Simulation summary

When intermetallic NiCu3Al4 (space group P4/mmm) is calculated with r2SCAN, the d_NN(Ni–Al) is 2.48 Å and the d_NN(Cu–Al) is 2.54 Å.
When intermetallic SrPt4Ga6 (space group P-6m2) is calculated with r2SCAN, the d_NN(Pt–Ga) is 2.55 Å and the d_NN(Sr–Ga) is 3.23 Å.
When ordered PuI0.5Cl1.5 (space group C2/m) is calculated with r2SCAN+rVV10, the d_NN(Pu–Cl) is 2.80 Å and the d_NN(Pu–I) is 3.19 Å.
We ran r2SCAN+U on francium manganese oxide (FrMn4O8) (space group C2/m) and found that its d_NN(Mn–O) is 1.88 Å and its d_NN(Fr–O) is 3.16 Å.
We ran r2SCAN+rVV10 on C10H14N2O4 (space group P-1) and found that its d_NN(H–O) is 0.99 Å, its d_NN(H–N) is 1.02 Å, its d_NN(C–H) is 1.08 Å, its d_NN(C–O) is 1.26 Å and its d_NN(C–N) is 1.32 Å.
When huntite-type gadolinium ferroborate is calculated with r2SCAN+U, the d_NN(B–O) is 1.37 Å, the d_NN(Fe–O) is 1.98 Å and the d_NN(Gd–O) is 2.37 Å.
We ran r2SCAN on Mg13Fe (space group C2/m) and found that its d_NN(Mg–Fe) is 2.82 Å and its NN Mg–Mg separation is 2.92 Å.
When titanium gallium arsenide (Ti5Ga2As2) (space group Cmce) is calculated with r2SCAN, the NN Ga–Ga separation is 2.51 Å and the d_NN(Ti–As) is 2.59 Å.
When lithium plutonium bromide (Li2PuBr6) (space group P-31c) is calculated with r2SCAN+rVV10, the d_NN(Li–Br) is 2.74 Å and the d_NN(Pu–Br) is 2.76 Å.
We ran r2SCAN on intermetallic BaTl4 (space group C2/m) and found that its NN Tl–Tl separation is 3.05 Å and its d_NN(Ba–Tl) is 3.65 Å.
When cerium nickel boride (Ce2Ni5B4) (space group C2/m) is calculated with r2SCAN, the NN B–B separation is 1.68 Å, the d_NN(Ni–B) is 2.02 Å and the d_NN(Ce–B) is 2.84 Å.
We ran r2SCAN on intermetallic Ba2Pt4AgIn3 (space group P-4m2) and found that its d_NN(Pt–In) is 2.67 Å, its d_NN(Pt–Ag) is 2.77 Å and its d_NN(Ba–Pt) is 3.56 Å.
When Y4Mn5ZrO15 (space group P1) is calculated with r2SCAN+U, the d_NN(Mn–O) is 1.86 Å, the d_NN(Zr–O) is 2.06 Å and the d_NN(Y–O) is 2.21 Å.
We ran r2SCAN on In2CrTeO8 (space group Cmmm) and found that its d_NN(Cr–O) is 1.83 Å, its d_NN(Te–O) is 1.90 Å and its d_NN(In–O) is 2.11 Å.
When Mn2P4O13 (space group C2/c) is calculated with r2SCAN+U+rVV10, the d_NN(P–O) is 1.48 Å and the d_NN(Mn–O) is 1.88 Å.
When Ca5Al5Sn (space group P-6m2) is calculated with r2SCAN, the NN Al–Al separation is 2.68 Å, the d_NN(Ca–Al) is 3.07 Å and the d_NN(Ca–Sn) is 3.21 Å.
We ran r2SCAN on intermetallic Hf6NbBi2 (space group P-62m) and found that its d_NN(Hf–Nb) is 2.71 Å and its d_NN(Hf–Bi) is 3.03 Å.
When zirconium sulfocarbide (space group R3m) is calculated with r2SCAN, the d_NN(Zr–C) is 2.29 Å and the d_NN(Zr–S) is 2.69 Å.
When intermetallic La2HfCo (space group Pnma) is calculated with r2SCAN, the d_NN(Hf–Co) is 2.42 Å and the d_NN(La–Co) is 2.88 Å.
When lithium mercury oxide (LiHgO) (space group C2/m) is calculated with r2SCAN+rVV10, the d_NN(Li–O) is 1.89 Å and the d_NN(Hg–O) is 2.08 Å.
When Na(O2)4 (space group R-3m) is calculated with r2SCAN, the NN O–O separation is 1.20 Å and the d_NN(Na–O) is 2.38 Å.
We ran r2SCAN on intermetallic Gd7Pt3 (space group P63mc) and found that its d_NN(Gd–Pt) is 2.87 Å.
When CaMgPd2In4 (space group Amm2) is calculated with r2SCAN, the d_NN(Pd–In) is 2.75 Å, the d_NN(Mg–Pd) is 2.82 Å and the d_NN(Ca–Pd) is 2.86 Å.
We ran r2SCAN on Ag5Au6Ga (space group Cmmm) and found that its d_NN(Au–Ga) is 2.85 Å, its d_NN(Ag–Au) is 2.86 Å and its NN Ag–Ag separation is 2.89 Å.
We ran r2SCAN+rVV10 on cesium erbium neptunium selenide (Cs2Er2NpSe6) (space group C2/m) and found that its d_NN(Np–Se) is 2.83 Å, its d_NN(Er–Se) is 2.84 Å and its d_NN(Cs–Se) is 3.58 Å.
We ran r2SCAN on intermetallic ZrPd2Au (space group I4/mmm) and found that its d_NN(Pd–Au) is 2.87 Å and its d_NN(Zr–Pd) is 2.87 Å.
We ran r2SCAN on Cs2KMg2H7 (space group I4/mmm) and found that its d_NN(Mg–H) is 1.94 Å, its d_NN(K–H) is 2.85 Å and its d_NN(Cs–H) is 2.96 Å.
When zirconium bismuth phosphide (Zr5Bi3P) (space group P63/mcm) is calculated with r2SCAN, the d_NN(Zr–P) is 2.61 Å and the d_NN(Zr–Bi) is 3.02 Å.
When Nb2NiS4 (space group Pnnm) is calculated with r2SCAN, the d_NN(Ni–S) is 2.38 Å and the d_NN(Nb–S) is 2.47 Å.
When intermetallic CoNiZn4 (space group Cmmm) is calculated with r2SCAN, the d_NN(Co–Zn) is 2.43 Å and the d_NN(Ni–Zn) is 2.43 Å.
We ran r2SCAN on iridium(IV) selenide (space group C2/m) and found that its d_NN(Ir–Se) is 2.44 Å.
We ran r2SCAN+rVV10 on C15H13NO5S (space group P-1) and found that its d_NN(C–H) is 1.08 Å, its d_NN(C–O) is 1.23 Å, its d_NN(O–N) is 1.23 Å, its NN C–C separation is 1.37 Å and its d_NN(O–S) is 1.49 Å.